Calculated properties

We ran DFT-PBE on GeS (space group #160) and found that its frequency of the lowest Γ-point optical mode (negative values denote imaginary frequencies) is 125.9 cm-1.

We ran DFT-r2SCAN on GaAlN2 (space group #160) and found that its calculated lowest direct band-gap energy E_dir is 3.193 eV.

When RuPtNi4Si6 (space group #121) is calculated with DFT-PBE, the average DOS within approximately ±0.4 eV of the Fermi level is 0.477 states/eV per atom.

When Cs2PbSnBr6 (space group #225) ([001] axis strained uniaxially by +1.6%) is calculated with revTPSS, the CBM effective mass is 0.19 m0.

When K2TaNbO6 (space group P4/mmm) is calculated with PET-OMat-S (machine-learned potential), the frequency of the lowest Γ-point optical mode (negative values denote imaginary frequencies) is -176.1 cm-1.

We ran DFT-PBEsol on VSn3O8 (space group #3) and found that its volume per atom is 11.4 Å³/atom.

We ran PET-MAD-S 1.6 (machine-learned potential) on InGa4AlN6 (space group #156) ([0001] axis strained uniaxially by -2%) and found that its volume per atom is 11.7 Å³/atom.

When γ-Ni is calculated with DFT-PBEsol (remark: doubtful), the mass density is 9.388 g cm⁻³. Experiment gives Ni (Fm-3m) a density of 8.8 g/cm³ (fcc, 293 K).